First-principles data

We ran HSEsol on the (10-10) facet of trigonal TiTa6Nb2 (P-3m1) (8.0 Å film) and found that its DOS within ~0.2 eV of EF is 1.052 states/eV per atom.

We ran PET-OMat-S (machine-learned potential) on orthorhombic MnFeNi2 (Pmmm) (remark: not the ground state; doubtful: it relaxed to a cell whose proportions differ from the given one's by over 8%) and found that its bulk modulus B is 129 GPa.

When a neutral Al vacancy (site 1 of 6) in Al6N4PSb (Cm) (24-atom cell, from the pure elements) is calculated with r²SCAN+SOC (remark: doubtful: it includes the strain energy of another functional's geometry), the defect formation energy is 2.40 eV.

When the (001) facet of triclinic Sc2GeTe4 (P-1) (19.2 Å film) is calculated with HSE, the computed direct gap Eg,dir is 0.954 eV.

We ran DFT-LDA on Mg3ZnC4N8 (R-3m) and found that its E_mix (ref. MgCN2 and ZnCN2, both R-3m) is 1.093 meV per atom.

When the (11-20) facet of hexagonal Nb4InC2Se (P-6m2) (6.5 Å film) is calculated with GGA-PBEsol, the computed E_gap is 0.00 eV.

We ran PBEsol+DMFT on the (110) facet of cubic TaFeRhZn (F-43m) (4.2 Å film) and found that its computed E_gap is 0.00 eV.

When tin incorporated on the gallium sublattice (SnGa) in monoclinic Ba3Ga2Si4 (C2/m) (1 in 6) is calculated with BEEF-vdW (remark: doubtful: it includes the strain energy of another functional's geometry), the substitution energy is 0.46 eV.

We ran r²SCAN+SOC on ZrTi3V6Ir2 (R3m) and found that its enthalpy of formation is -0.45 eV/atom.

When the (110) facet of tetragonal MnGe4Se5 (I4) (12.3 Å film) is calculated with optPBE-vdW, the magnetic moment per atom is 0.50 Bohr magnetons per atom.

When the (100) surface of Rh2In2Sn (P4/mbm) (3.5 Å film) is calculated with rev-vdW-DF2, the computed E_gap is 0.00 eV.

We ran HSE on the (010) facet of orthorhombic PbS2 (Pnnm) (10.5 Å film) and found that its VBM depth below vacuum is 4.57 eV.

We ran rVV10 on iridium incorporated on the titanium sublattice (IrTi) in 1T-TiS2 (P-3m1) (1 in 9) and found that its substitution energy is 3.39 eV.

We ran HSE on the (111) facet of cubic La6NiSn2 (Fm-3m) (11.7 Å film) and found that its E_vac − EF is 2.69 eV.

When tetragonal Sc3AuAl2 (P4/mmm) is calculated with r²SCAN, the lattice parameter along the a axis is 3.425 Å, the length of lattice vector c is 9.891 Å, the ρ is 5.523 g/cm3, the ⟨dNN⟩ is 2.918 Å and the average distance from Au to its 8 nearest neighbors is 2.919 Å.

We ran PET-MAD-S 1.6+D3(BJ) (machine-learned potential) on monoclinic ordered Ga0.75In0.25Se0.5S0.5 (Cm) and found that its volume is 24.1 A^3/atom.